Simulation summary

| Crystal | Space group | Method | Remark | Result |
|---|---|---|---|---|
| PdAs$_{2}$ (palladium diarsenide) | C2/c | r2SCAN | - | hole eff. mass (directional harmonic avg.) 0.242 m0 |
| Ag1 Cl6 Na2 Tl1 | R3 | r2SCAN | doubtful | hole eff. mass (directional harmonic avg.) 2.218 m0 |
| As2 Cs3 Na2 Rb1 | P3m1 | PBEsol | - | hole eff. mass (directional harmonic avg.) 2.301 m0; isotropic shear modulus μ (Hill approximation) 7.38 GPa; VRH-averaged elastic modulus E 18.40 GPa; C$_{11}$ 27.48 GPa; C$_{12}$ 10.40 GPa |
| O12 Sc1 W1 Y5 | P1 | r²SCAN+rVV10 | doubtful | hole eff. mass (directional harmonic avg.) 2.600 m0 |